We ran r²SCAN+rVV10 on Br6 H1 Pa1 (P1̄) and found that its bromine 4p band centre (filled states only, valence band top at zero) is -1.45 eV.

When MgAgAs-type ScAuSn is calculated with r²SCAN, the density of states effective mass for electrons is 1.5 m₀, the effective conduction band density of states (300 K) is 4.8e+19 per cm³, the energy separation to the next conduction band is 1.14 eV, the valence-band hole effective mass is 0.50 m₀, the density of states effective mass of holes is 1.9 m₀ and the effective density of states in the valence band at room temperature is 6.5e+19 per cm³.

We ran r²SCAN on Au1 Yb1 (Pnma) and found that its E_f is -0.95 eV/atom.

We ran r²SCAN on Hf1 Ir1 Mg1 Ru1 (F4̄3m) and found that its average Bader volume per Mg atom is 5.0 Å3, its average Bader volume per Hf atom is 12.4 Å3, its average Bader volume per Ru atom is 21.1 Å3 and its average Bader volume per Ir atom is 25.1 Å3.